compound & symmetry & theory & result \\
\hline
Sc$_{2}$Pt$_{6}$Al$_{15}$ & Cmcm & r²SCAN & Sc 3d contribution to N(E$_{F}$) in states per eV per Sc atom 0.88; Pt 5d contribution to N(E$_{F}$) in states per eV per Pt atom 0.11; Al 3p contribution to N(E$_{F}$) in states per eV per Al atom 0.23 \\
Y2NiIrAl & Imm2 & r²SCAN & Y 4d contribution to N(E$_{F}$) in states per eV per Y atom 0.72; Ni 3d contribution to N(E$_{F}$) in states per eV per Ni atom 0.50; Ir 5d contribution to N(E$_{F}$) in states per eV per Ir atom 0.46; Al 3p contribution to N(E$_{F}$) in states per eV per Al atom 0.79 \\
Ti$_{2}$Mn$_{4}$Zn$_{3}$C$_{3}$ & C2/c & r²SCAN & Ti 3d contribution to N(E$_{F}$) in states per eV per Ti atom 0.70; Mn 3d contribution to N(E$_{F}$) in states per eV per Mn atom 0.47; Zn 3d contribution to N(E$_{F}$) in states per eV per Zn atom 0.008; C 2p contribution to N(E$_{F}$) in states per eV per C atom 0.032 \\
Mn$_{3}$Pt & I4/mmm & r²SCAN & Mn 3d contribution to N(E$_{F}$) in states per eV per Mn atom 0.31; Pt 5d contribution to N(E$_{F}$) in states per eV per Pt atom 0.11 \\
CaZn$_{11}$Ga & C2/m & r²SCAN & Ca 3d contribution to N(E$_{F}$) in states per eV per Ca atom 0.41; Zn 3d contribution to N(E$_{F}$) in states per eV per Zn atom 0.006; Ga 4s contribution to N(E$_{F}$) in states per eV per Ga atom 0.034; Ga 4p contribution to N(E$_{F}$) in states per eV per Ga atom 0.24 \\
CaY & P3m1 & r²SCAN & Ca 3d contribution to N(E$_{F}$) in states per eV per Ca atom 0.34; Y 4d contribution to N(E$_{F}$) in states per eV per Y atom 0.65 \\
Ba2CrN3 & Cmce & r²SCAN & Ba 5d contribution to N(E$_{F}$) in states per eV per Ba atom 0.086; Cr 3d contribution to N(E$_{F}$) in states per eV per Cr atom 0.40; N 2p contribution to N(E$_{F}$) in states per eV per N atom 0.070 \\
Zr$_{2}$VNi$_{4}$As$_{4}$ & Pm & r²SCAN & Zr 4d contribution to N(E$_{F}$) in states per eV per Zr atom 0.36; V 3d contribution to N(E$_{F}$) in states per eV per V atom 1.03; Ni 3d contribution to N(E$_{F}$) in states per eV per Ni atom 0.36; As 4s contribution to N(E$_{F}$) in states per eV per As atom 0.010; As 4p contribution to N(E$_{F}$) in states per eV per As atom 0.13 \\